Computed values

With r²SCAN+D4, we obtain for the point defect P_O (site 3 of 3) in Na₂TeO₃ in P2₁/c (1 in 24) a net spin magnetic moment per cell of 1 Bohr magnetons and a largest local spin magnetic moment μ_spin of 0.477 Bohr magnetons.